With DFT-PBE, we obtain for SmCu2Ge2 (space group I4/mmm, #139) a volume of 17.5 Å³ per atom. Calculations on NaRa2IO6 (space group Fm-3m) with DFT (r2SCAN) yield a magnetic moment of 0.00 μB per atom. With DFT (r2SCAN), we obtain for ZnMn3Te4 (space group I-42m) a formation energy of -0.57 eV per atom. When RbBrCl2 (phase not stated) is measured, the formation enthalpy is -116.2 kcal/mol (298 K). With DFT (r2SCAN), we obtain for RbBrCl2 (space group P6222) a formation energy of -1.11 eV per atom. With DFT (r2SCAN), we obtain for Li7SbO6 (space group R3, #146) a magnetic moment of 0.00 μB per atom. With DFT (r2SCAN), we obtain for PdAuSb4 (space group P21/c, #14) a bulk modulus of 87 GPa. With DFT (r2SCAN), we obtain for BaSn2S4 (space group Ama2, #40) a volume of 29.2 Å³ per atom. Calculations on Al2(BO3)F3 (space group P321, #150) with hybrid DFT (HSE06) yield a theoretical band gap of 8.87 eV. With DFT (r2SCAN), we obtain for Lu3Hf2Bi3 (space group P63/mcm, #193) a density of 12.48 g/cm³, an energy above competing phases of 196 meV/atom, a cohesive energy of 4.56 eV/atom and a states at Fermi level of 0.51 per eV per atom. With HSEsol, we obtain for Rb2KAs7 (space group R3, #146) a magnetic moment of 0.00 μB per atom. With DFT (r2SCAN), we obtain for LiVFeSi (space group F-43m, #216) a density of 5.41 g/cm³, an energy above competing phases of 44 meV/atom and a cohesive energy of 4.22 eV/atom. Calculations on TiPdSn (space group P-62m) with DFT (r2SCAN) yield a density of 8.56 g/cm³, an energy above competing phases of 163 meV/atom, a cohesive energy of 4.49 eV/atom and a states at Fermi level of 0.66 per eV per atom. With DFT (r2SCAN), we obtain for CaFe2P2 (space group I4/mmm) a density of 4.43 g/cm³, an energy above competing phases of -48 meV/atom, a cohesive energy of 4.39 eV/atom and a states at Fermi level of 0.11 per eV per atom. Calculations on YPt2Ga2 (space group I4/mmm, #139) with DFT (r2SCAN) yield a formation energy of -0.97 eV per atom. Calculations on NiFeO(AsO4) (space group C2/c) with r2SCAN+U yield a density of 4.77 g/cm³ and an energy above competing phases of 26 meV/atom. Measurements on SiAs2 (Pbam) find a density of 4.3 g/cm³. Calculations on SiAs2 (space group P-3) with r2SCAN+rVV10 yield a density of 4.44 g/cm³, a cohesive energy of 3.64 eV/atom and a states at Fermi level of 0.145 per eV per atom. Calculations on Ag2MnOF4 (space group P4/m, #83) with r2SCAN+U yield a formation energy of -1.69 eV per atom. Calculations on BaCeO3 (barium cerate) (space group Pnma, #62) with DFT (r2SCAN) yield a bulk modulus of 120 GPa. With r2SCAN+rVV10, we obtain for Cs2HgO2 (space group I4/mmm) a density of 6.04 g/cm³ and a cohesive energy of 2.80 eV/atom. Calculations on Cs2CoMnO4 (space group I-4, #82) with DFT (r2SCAN) yield a density of 5.08 g/cm³, an energy above competing phases of 54 meV/atom and a cohesive energy of 4.26 eV/atom. With DFT (r2SCAN), we obtain for TlAuF4 (space group P31, #144) a magnetic moment of 0.00 μB per atom. Calculations on LuO(OH) (lutetium oxyhydroxide) (space group Pnma, #62) with DFT-PBEsol yield a formation energy of -2.69 eV per atom. With DFT (r2SCAN), we obtain for Pt8Cu5Al2 (space group I-4) a formation energy of -0.41 eV per atom. Calculations on (PHClF)(PClF2) (space group P1, #1) with r2SCAN+D4 yield a volume of 20.8 Å³ per atom.